Simulation summary

Q: What does r2SCAN+rVV10 give for a film of Nb(110) on TiC(110)?
A: The work of separation is 4.57 J/m², the work of adhesion (at most twice the metal's surface energy) is 4.57 J/m² and the contact angle is 32 degrees.